First-principles data

orthorhombic CoRh (Amm2) by OFR2 (remark: doubtful: it includes the strain energy of another functional's geometry) -> enthalpy of formation 0.07 eV per atom
Hf2V3NbN6 (P-6m2) by PET-OMAD-S (machine-learned potential) -> enthalpy of formation -1.41 eV per atom
tetragonal ordered MgS₀.₅Se₀.₅ (P4̄m2) by DFT (PBEsol) -> enthalpy of formation -0.95 eV per atom
TaNi2B2 (I4/mmm) by SevenNet-l3i5 (machine-learned potential) -> enthalpy of formation -0.61 eV per atom
cubic Ba₂TaMnO₆ (Fm3̄m) by DFT (PBEsol) (remark: not the ground state) -> enthalpy of formation -2.77 eV per atom
ilmenite-type MnNiO₃ by MS1 -> enthalpy of formation -1.75 eV per atom
rock-salt LaN by DFT (PBEsol) -> enthalpy of formation -1.40 eV per atom [expt.: formation enthalpy -72 kcal/mol (NaCl type)]
rhombohedral Ta₂W₃Mn (R3̄m) by r2SCAN meta-GGA -> enthalpy of formation 0.05 eV per atom
tetragonal Au₂ZnSnS₄ (I4̄2m) by PBEsol+D3(BJ) -> enthalpy of formation -0.28 eV per atom
rhombohedral Ba₃Lu₄O₉ (R3̄) by r2SCAN+rVV10 -> enthalpy of formation -3.56 eV per atom
orthorhombic In₂GaAlP₄ (Amm2) by r2SCAN meta-GGA -> enthalpy of formation -0.48 eV per atom
CdSnO3 (Cmcm) by DFT (PBEsol) -> enthalpy of formation -1.42 eV per atom